{"compound": "Na2PdO3", "space_group": "C2/m, No. 12", "system": "neutral palladium-site vacancy (V_Pd), 36-atom cell, from the pure elements", "method": "r2SCAN", "formation energy [eV]": 6.28}
{"compound": "Ga5Al7", "space_group": "C2/m", "system": "neutral Ga vacancy (next to 10 Al and 2 Ga), 36-atom cell, Al-rich", "method": "PET-OMAD-S (machine-learned potential)", "formation energy [eV]": 0.54}
{"compound": "Ta2W3MoN6", "space_group": "P3m1, No. 156", "system": "neutral nitrogen-site vacancy (V_N) (next to 4 W), 48-atom cell, from the pure elements", "method": "r²SCAN+SOC", "remark": "doubtful: it includes the strain energy of another functional's geometry", "formation energy [eV]": 0.91}
{"compound": "Y3NbRu4", "space_group": "P4/mmm", "system": "neutral Ru vacancy (9-fold site), 32-atom cell, from the pure elements", "method": "r2SCAN", "formation energy [eV]": 1.85}
{"compound": "MgCd2S3", "space_group": "P3m1, No. 156", "system": "neutral cadmium-site vacancy (V_Cd) (site 1 of 2), 24-atom cell, from the pure elements", "method": "PET-OMat-S (machine-learned potential)", "formation energy [eV]": 4.04}
{"compound": "Y4Zn3In", "space_group": "R-3m, No. 166", "system": "neutral interstitial helium atom (He_i), 32-atom cell, from the pure elements", "method": "PBEsol", "formation energy [eV]": 1.87}
{"compound": "YRhAu2", "space_group": "I4/mmm", "system": "neutral Au-on-Rh antisite, 36-atom cell, from the pure elements", "method": "N12", "remark": "doubtful: it includes the strain energy of another functional's geometry", "formation energy [eV]": -0.32}
{"compound": "FePSe", "space_group": "P21/c, No. 14", "system": "neutral phosphorus-site vacancy (V_P), 48-atom cell, from the pure elements", "method": "r2SCAN", "formation energy [eV]": -2.48}